Within optB88-vdW on rev-vdW-DF2 geometries, an ordered monolayer of the phosphonic acid C10H6F17O3P (R-PO(OH)2 → RPO3* + H2, R = 1H,1H,2H,2H-perfluorodecyl) on bare (100)-oriented TiN surface (3.74 molecules/nm², 2 per cell) (remark: this kind of calculation missed its lab check; such changes were mostly too negative; noisy by about 0.05 eV) is found to have a Φ_coated − Φ_uncoated of 2.79 eV. Within rev-vdW-DF2, an ordered monolayer of the phosphonic acid C11H23O3P (R-PO(OH)2 → RPO3H* + H*, R = undec-10-enyl, H* on a surface anion) on bare monoclinic HfO2(-111) (4.58 molecules per nm², 2 per cell) (remark: this kind of calculation missed its lab check; such changes were mostly too negative; a proton has passed between the heads, so the equation gives their average form) is found to have a ΔΦ (vacuum level shift, no band bending) of -1.04 eV. Within optB88-vdW on rev-vdW-DF2 geometries, an ordered monolayer of the thiol C18H38S (R-SH → RS* + H*, R = octadecyl, H* on a surface anion) on bare (10-10)-oriented GaN surface (4.06 molecules/nm², 2 per cell) (remark: this kind of calculation missed its lab check; such changes were mostly too negative) is found to have a ΔΦ (vacuum level shift, no band bending) of -0.86 eV. Within BEEF-vdW on rev-vdW-DF2 geometries, an ordered monolayer of the thiol C10H5F17S (R-SH → RS* + ½ H2, R = 1H,1H,2H,2H-perfluorodecyl) on pristine (0001) facet of Ru (2.27 molecules/nm², 1 per cell) (remark: this kind of calculation missed its lab check; such changes were mostly too negative) is found to have a Φ_coated − Φ_uncoated of -0.21 eV. An ordered monolayer of the phosphonic acid C18H39O3P (R-PO(OH)2 → RPO3H* + H*, R = octadecyl, H* on a surface anion) on bare α-Al2O3(0001) (5.11 molecules per nm², 1 per cell) was studied in optB88-vdW on rev-vdW-DF2 geometries (remark: this kind of calculation missed its lab check; such changes were mostly too negative; protons moved, so the layer isn't quite the equation's product; includes a rearrangement of the surface), where its ΔΦ (vacuum level shift, no band bending) equals -0.16 eV. Within BEEF-vdW on rev-vdW-DF2 geometries, an ordered monolayer of the amine C18H39N (R-NH2 → RNH2*, R = octadecyl) on clean (101) facet of anatase-phase TiO2 (3.45 molecules/nm², 2 per cell) (remark: this kind of calculation missed its lab check; such changes were mostly too negative) is found to have a ΔΦ (vacuum level shift, no band bending) of -2.17 eV. Within BEEF-vdW on rev-vdW-DF2 geometries, an ordered monolayer of the thiol C6H6S (R-SH → RS* + ½ H2, R = phenyl) on pristine (100) facet of Cu (3.94 molecules/nm², 2 per cell) (remark: this kind of calculation missed its lab check; without the metal adatoms that real thiolates bind; such changes were mostly too negative) is found to have a Φ_coated − Φ_uncoated of -1.29 eV. Within optB88-vdW on rev-vdW-DF2 geometries, an ordered monolayer of the alkene C14H12 (Si-H* + R-CH=CH2 → Si-CH2CH2R*, R = biphenyl-4-yl) on H/Si(111) (1 ML, on-top sites) (3.13 molecules/nm², 2 per cell) (remark: this kind of calculation missed its lab check; such changes were mostly too negative) is found to have a ΔΦ (vacuum level shift, no band bending) of -0.37 eV. Within r²SCAN+rVV10 on rev-vdW-DF2 geometries, an ordered monolayer of the carboxylic acid C13H26O2 (R-COOH → RCOO* + ½ H2, R = dodecyl) on bare Ag(111) (5.56 molecules per nm², 2 per cell) (remark: this kind of calculation missed its lab check; such changes were mostly too negative) is found to have a Φ_coated − Φ_uncoated of -0.21 eV. An ordered monolayer of the carboxylic acid C12H24O2 (R-COOH → RCOO* + ½ H2, R = undecyl) on pristine (0001) facet of Co (5.44 molecules/nm², 2 per cell) was studied in r²SCAN+rVV10 on rev-vdW-DF2 geometries (remark: this kind of calculation missed its lab check; such changes were mostly too negative), where its Φ_coated − Φ_uncoated equals -1.63 eV. An ordered monolayer of the phosphonic acid C12H11O3P (R-PO(OH)2 → RPO3H* + ½ H2, R = biphenyl-4-yl) on pristine (110) facet of W (4.72 molecules/nm², 2 per cell) was studied in r²SCAN+rVV10 on rev-vdW-DF2 geometries (remark: this kind of calculation missed its lab check; such changes were mostly too negative), where its Φ_coated − Φ_uncoated equals -2.86 eV. An ordered monolayer of the thiol C7H8S (R-SH → RS* + ½ H2, R = benzyl) on pristine (111) facet of Au (3.92 molecules/nm², 2 per cell) was studied in BEEF-vdW on rev-vdW-DF2 geometries (remark: this kind of calculation missed its lab check; without the metal adatoms that real thiolates bind; such changes were mostly too negative; without the herringbone reconstruction), where its Φ_coated − Φ_uncoated equals -1.06 eV. Within r²SCAN+rVV10 on rev-vdW-DF2 geometries, an ordered monolayer of the phosphonic acid C6H7O3P (R-PO(OH)2 → RPO3H* + ½ H2, R = phenyl) on bare Ta(110) (3.72 molecules per nm², 2 per cell) (remark: this kind of calculation missed its lab check; such changes were mostly too negative) is found to have a Φ_coated − Φ_uncoated of -2.84 eV. An ordered monolayer of the amine C4H11N (R-NH2 → RNH2*, R = butyl) on pristine m-ZrO2(-111) (2.25 molecules/nm², 1 per cell) was studied in optB88-vdW on rev-vdW-DF2 geometries (remark: this kind of calculation missed its lab check; such changes were mostly too negative), where its ΔΦ (vacuum level shift, no band bending) equals -1.35 eV. Within r²SCAN+rVV10 on rev-vdW-DF2 geometries, an ordered monolayer of the amine C8H19N (R-NH2 → RNH2*, R = octyl) on pristine m-WO3(001) (3.69 molecules/nm², 2 per cell) (remark: this kind of calculation missed its lab check; such changes were mostly too negative) is found to have a ΔΦ (vacuum level shift, no band bending) of -2.02 eV. Within optB88-vdW on rev-vdW-DF2 geometries, an ordered monolayer of the carboxylic acid C5H10O2 (R-COOH → RCOO* + ½ H2, R = butyl) on pristine (110) facet of Mo (4.09 molecules/nm², 2 per cell) (remark: this kind of calculation missed its lab check; such changes were mostly too negative; noisy by about 0.05 eV; a carboxylate has bent over, and binds through its carbon too) is found to have a Φ_coated − Φ_uncoated of -0.74 eV.